Computed values

crystal	symmetry	system	method	remark	result
gaseous FeCpCl	-	name: chloro(cyclopentadienyl)iron	r2SCAN-D4//ωB97X-D3(BJ)	not checked against measurements; a ground state's spin is unsure	adiabatic IE 8.03 eV
O-deficient, Yb-doped monoclinic Hf0.5Zr0.5O2 (P21/c), 12.5% of cation sites holding Yb and 3.12% of O sites empty for charge neutrality	-	stress-free, one quasi-random Hf14Zr14Yb4O62 cell	r2SCAN+rVV10	not checked against measurements	average high-frequency dielectric constant ε∞ 4.56
Al2O3 with an amorphous structure	-	reaction Al-O + H2S → Al-SH + H-O of one molecule with one Al-O bond, at one 1.82 Å bond picked as typical, with the attacked Al bonded to 5 O, and the leaving O to 3 Al at angles of 118° and 132° to the bond	transition-state theory on r2SCAN+rVV10	not checked against measurements; a learned potential made the glass; other bonds change too; the search is unsure in glasses with a metal; the attacked bond doesn't fully break; includes a lasting rearrangement of the glass; no tunnelling or back reaction	lg r at 400 °C (reaction frequency r per bond in s⁻¹, gas uptake equilibrated at 1 bar) -29.8; lg r at 900 °C (reaction frequency r per bond in s⁻¹, gas uptake equilibrated at 1 bar) -15.3
monoclinic HfO2	-	hafnium monovacancy (VHf), net spin 1 μB at charge -1 and 0 μB at charge -2, in a metastable form at charge -2	HISS	one charge is never the lowest (negative U); one vibration describes it poorly; such barriers missed their lab check, and real ones can be far lower	electron capture barrier Eb (classical, CCD, initial charge state q = -1) 0.74 eV; Marcus activation energy for electron capture by the defect in charge state -1 0.31 eV
gaseous ZnEt(NCO)	-	name: ethyl(isocyanato)zinc	ωB97M-V//ωB97X-D3(BJ)	-	C 2p contribution to the hole orbital after ionisation without geometry relaxation 62 %; Zn 4s contribution to the hole orbital after ionisation without geometry relaxation 15 %; H 1s contribution to the hole orbital after ionisation without geometry relaxation 13 %; proportion of the orbital vacated on vertical ionisation lying outside the occupied shells of the free atoms 4 %; hole-orbital RMS radius (vertical ionisation) 1.6 Å
CuAu-ordered AlGaAs2	P-4m2	substitutional barium on the gallium site (BaGa), an ordered alloy	DD-RSH-CAM	a charge may not be stable; this method missed its lab check	trap level Et − Ev (+1/0) 0.29 eV; trap depth Ec − Et (+1/0) 1.74 eV; trap level Et − Ev (0/-1) 0.77 eV; trap depth Ec − Et (0/-1) 1.26 eV
low quartz (SiO2)	-	substitutional mercury on the silicon site (HgSi), net spin 1 μB at charge -1 and 0 μB at charge -2, in a metastable form at charge -1	r²SCAN	-	total mass-weighted distortion ΔQ (-1/-2) 3.67 amu^½ Å; largest atom displacement on changing charge state, -1/-2 0.33 Å
amorphous InGaZnO4	-	Zn atom (neighbours O at 1.99, 1.99, 1.99 and 2.00 Å; nearest metal Zn at 2.81 Å; 4.59 Å from the defect) at an O vacancy (charge +1; the missing O was bonded to 1 In, 1 Ga and 2 Zn; nearest metals Ga at 1.9 Å, Zn at 2.3 Å, In at 2.4 Å, Zn at 2.4 Å and In at 3.6 Å)	HSE06 on r2SCAN geometries	a learned potential made the glass; it may ionize in a larger cell; this form is never the stable one in HSE06	s-like net spin within the atom's PAW radius 0.004 electrons; p spin population ρp inside the atom's PAW sphere 0.003 electrons; d component of the site-projected spin magnetisation (PAW sphere) 0.001 electrons
wurtzite GaN(0001) capacitor with N-terminated MoN(0001) electrodes under short-circuit boundary conditions	-	8 cation planes thick, NiAs-type MoN strained to fit the film, abrupt single-domain model, planes counted from the interface that the polarization points away from	r2SCAN+rVV10	not checked against measurements; an electrode reconstructed	average cation Bader charge in cation layer 7 1.62 e; average cation Bader charge in cation layer 8 1.68 e
the reaction H2* + Br* → HBr* + H* on N/Ti-terminated TiN(100)	-	-	harmonic transition-state theory on rev-vdW-DF2	this method missed its lab check on barriers; freeing the products takes more than this barrier; a reactant or product has no intact minimum	log10 of the forward rate coefficient in s⁻¹ per surface site at 200 °C, for unit coverages of the reactants -7.0; log10 of the forward rate coefficient in s⁻¹ per surface site at 300 °C, for unit coverages of the reactants -3.6; log10 of the forward rate coefficient in s⁻¹ per surface site at 400 °C, for unit coverages of the reactants -1.3
Si2Cl6 adsorbate on Si-terminated CoSi2(111) bearing 2.7 Co atoms nm⁻²	-	1.12 nm² cell	r2SCAN+rVV10//rev-vdW-DF2	the same calculation in rev-vdW-DF2 missed its lab check on clean surfaces; may include the slab's own magnetism; it binds differently on the clean surface	change in E_ads with respect to the pristine surface (positive = less strongly bound) -0.35 eV
Si	-	tantalum interstitial (Ta_i), charge +2, spin 3/2, about Td symmetry, nucleus: Ta with 10 Si at 2.49 to 2.79 Å, part of the defect and with the most spin	HSE06	transition-metal guests' couplings missed their lab check; sensitive to the k-mesh; much of the isotropic part may be the PAW potential's error; the PAW potential made test molecules' isotropic parts too large; the orbital term is left out, and may be large; the isotropic part lacks core polarization; in a test radical the isotropic part was over 25% off the all-electron value	isotropic part a_iso of the ¹⁸¹Ta hyperfine tensor -97.1 MHz
Si-site C near the boundary between SiO2 and polar-face 4H-SiC	-	1.4 Å into the 4H-SiC from interface 2, the C face, (000-1), of 4H-SiC against SiO2, at a site bonded to 4 C	HISS	one site in one model; one charge is only metastable; the same calculation in HSE06 missed its lab check	Et − Ev (0/-1), 4H-SiC 3.95 eV
reaction NbH3Cp2(g) + 2 SiH4(g) → NbSi2(s) + 5 C2H2(g) + 11/2 H2(g)	-	-	ωB97M-V with measured sublimation enthalpies and rev-vdW-DF2's formation energy of the solid	this method missed its lab check	enthalpy of reaction at 298 K 8.34 eV
NO over a complete fcc-hollow H adlayer on Ru(0001)	-	coverage 0.99 per nm², intact	r2SCAN+rVV10	a bond of the surface opens	adsorbate net charge from Bader analysis -0.57 e; ΔΦ 0.21 eV; size of the Hirshfeld-partitioned spin moment on the adsorbed species 0.00 μB
(110) slab in vacuum with 16 cation layers cleaved from bulk rock-salt ZnO (space group Fm-3m)	-	bare	r2SCAN+rVV10	not checked against measurements	cation layer 1 effective coordination number (layers numbered from the surface, mean of top and bottom) 3.9; cation layer 2 effective coordination number (layers numbered from the surface, mean of top and bottom) 5.8; cation layer 3 effective coordination number (layers numbered from the surface, mean of top and bottom) 6.0; cation layer 4 effective coordination number (layers numbered from the surface, mean of top and bottom) 6.0; cation layer 5 effective coordination number (layers numbered from the surface, mean of top and bottom) 6.0; cation layer 6 effective coordination number (layers numbered from the surface, mean of top and bottom) 6.0